Simulation summary

Task: estimate the LDA result for a two-dimensional (2D) nanosheet of SiAs (silicon monoarsenide).
Answer: IP 5.6 eV

Q: What does PBEsol give for a two-dimensional (2D) nanosheet of PtSe2 (platinum(IV) selenide)?
A: The IP is 5.7 eV.

Task: estimate the r2SCAN result for the trigonal NaMgCuF6 (11-20) surface in P312 (thickness t = 10.3 Å) (remark: doubtful: the run may have ended in a false, metastable or unconverged electronic or spin state).
Answer: IP 8.7 eV

Task: estimate the HSE06+D3 result for a two-dimensional (2D) nanosheet of monoclinic As2S2Se in P21/c (thickness of 2 layers).
Answer: IP 6.2 eV

Task: estimate the MVS result for the trigonal CsInBiH (11-20) surface in P3m1 (thickness t = 7.1 Å).
Answer: IP 3.8 eV

Q: What does HISS give for the monoclinic InBiS2 (010) surface in C2/m (thickness t = 7.4 Å) (remark: doubtful: this k-mesh is coarse for a metal)?
A: The IP is 4.9 eV.

Q: What does PBEsol give for the monoclinic Sr2Sc2O5 (010) surface in C2/m (thickness t = 4.1 Å)?
A: The IP is 4.3 eV.

Task: estimate the PBEsol result for the tetragonal BeCN2 (100) surface in I-4m2 (thickness t = 14.8 Å).
Answer: IP 6.1 eV

Q: What does PBEsol give for the monoclinic Ag2HgGeS3Te (010) surface in Cm (thickness t = 12.0 Å)?
A: The IP is 5.6 eV.

Task: estimate the HSE06 result for the trigonal Ca2MgS3 (11-20) surface in P-3m1 (thickness t = 9.7 Å).
Answer: IP 5.1 eV

Q: What does r²SCAN+D4 give for the monoclinic Al5NAs4 (010) surface in Cm (thickness t = 3.8 Å)?
A: The IP is 5.8 eV.

Q: What does PBEsol give for the monoclinic K2SrCd2O4 (010) surface in C2/m (thickness t = 7.4 Å)?
A: The IP is 4.0 eV.